the reaction SiH3N(CH3)2* → N(CH3)2* + SiH3* on Si-terminated tetragonal WSi2(112) precovered with 4.8 CH3 per nm² (1.24 nm² cell) was studied in RPBE//rev-vdW-DF2 (remark: the layer rearranges into a higher form than its reference, and a lower one may exist), where its energy of the transition state relative to the gas-phase reactant equals 2.57 eV.

the reaction Ir(acac)3* → Ir(CH$_3$C(O)CC(CH$_3$)O)(acac)2* + H* on Ir(211) precovered with 5.5 CH$_3$ per nm² (1.82 nm² cell, acac: acetylacetonate) was studied in rev-vdW-DF2 (remark: this method missed its lab check on clean surfaces' barriers; any barrier to entering the layer is left out), where its energy of the transition state relative to the gas-phase reactant equals -0.11 eV.

Within rev-vdW-DF2, the dissociation of adsorbed HCOOH into adsorbed HCO and adsorbed OH on Ru(0001) bearing 1.3 1,3-cyclohexadiene molecules per nm² (1.59 nm² cell, chd: 1,3-cyclohexadiene) (remark: this method missed its lab check on clean surfaces' barriers; the search may have missed a lower arrangement of the layer; any barrier to entering the layer is left out) is found to have an energy of the transition state relative to the gas-phase reactant of -0.61 eV.

Within RPBE//rev-vdW-DF2, *(CH$_3$)$_3$CNH$_2$ → *CH$_3$C(CH$_2$)(CH$_3$)NH$_2$ + *H on (CH$_3$)$_3$CN*-precovered Mo(110), 2.9 (CH$_3$)$_3$CN* nm⁻² (1.75 nm² cell) is found to have an energy of the transition state relative to the gas-phase reactant of 2.62 eV.

the reaction Rh(acac)3* → Rh(acac)2* + acac* on Rh(111) precovered with 1.3 acac per nm² (1.57 nm² cell, acac: acetylacetonate) was studied in rev-vdW-DF2 (remark: this method missed its lab check on clean surfaces' barriers; any barrier to entering the layer is left out; DFT didn't follow the whole path; further bonds break past the saddle), where its energy of the transition state relative to the gas-phase reactant equals 0.07 eV.

the reaction Si3H8* → SiH3SiH2* + SiH3* on Si-terminated C54-TiSi2(111) precovered with 3.9 (Cp) per nm² (1.82 nm² cell) was studied in optB88-vdW//rev-vdW-DF2 (remark: the same calculation in rev-vdW-DF2 missed its lab check on clean surfaces' barriers; the layer has a lower arrangement that the search missed; the saddle has no imaginary mode on a rigid slab; the layer rearranges into a higher form than its reference, and a lower one may exist; DFT didn't follow the whole path), where its energy of the transition state relative to the gas-phase reactant equals 1.80 eV.